DFT results

non-crystalline InGaZnO₄ formed by cooling at 270 kelvin per picosecond, Zn atom (bonded to 4 O; 3.60 Å from the defect) at interstitial H (charge -1; as a hydroxyl; nearest metals In at 2.5 Å, In at 2.5 Å, In at 2.8 Å, Zn at 2.8 Å and In at 3.0 Å) by HSE06 on r²SCAN geometries (remark: such values missed their lab check; a learned potential made the glass; metals trap two of the electrons, and in HSE06 such forms are almost never as stable as charge +1) => quadrupole coupling C_Q of ⁶⁷Zn 21.6 MHz